First-principles data

Crystal; Case; Method; Remark; Result
an adlayer of ScCp on Al/Sc-terminated Al3Sc(111); 1.16 nm² cell; r2SCAN+rVV10//rev-vdW-DF2; not checked against measurements; "ΔE_f per adsorbate at 0.9 nm^-2 vs. Sc(s), CH4(g), H2(g), mean 4.06 eV; ΔE_f per adsorbate at 1.7 nm^-2 vs. Sc(s), CH4(g), H2(g), mean 4.05 eV; ΔE_f per adsorbate at 2.6 nm^-2 vs. Sc(s), CH4(g), H2(g), mean 4.07 eV; ΔE_f per adsorbate at 3.4 nm^-2 vs. Sc(s), CH4(g), H2(g), mean 4.09 eV; ΔE_f per adsorbate at 4.3 nm^-2 vs. Sc(s), CH4(g), H2(g), mean 4.41 eV; ΔE_f per adsorbate at 5.2 nm^-2 vs. Sc(s), CH4(g), H2(g), mean 4.62 eV"
CH adsorbed on Mo(110); 1.12 nm² cell; RPBE//rev-vdW-DF2; -; average formation energy per adsorbate at a coverage of 14.3 nm⁻², relative to gas-phase CH4 and H2 1.59 eV
low-density non-crystalline InGaZnO4 (mass density 4.75 g/cm³); "O atom (bonded to 2 In and 2 Zn; 2.50 Å from the defect) at an O vacancy holding one H (charge +1; as H on metal; the missing O was bonded to 1 In and 3 Zn; nearest metals Zn at 1.9 Å, In at 1.9 Å, Zn at 2.0 Å, Zn at 3.1 Å and Zn at 3.2 Å)"; DFT (r2SCAN); "such values missed their lab check; a learned potential made the glass"; "NQCC C_Q for ¹⁷O -2.23 MHz; asymmetry η_Q of the quadrupole coupling tensor 0.28"
P63mc phase of GaN incorporating 1.2×10²¹ Sn atoms per cm³ in place of 2.78% of its Ga atoms; periodic array of neutral dopants, at the undoped r2SCAN lattice, no spin-orbit coupling; HSE06 on r2SCAN geometries; not checked against measurements; penetration of the Fermi level into the conduction band of the impurity-free host with as many electrons in a uniform positive background 1.370 eV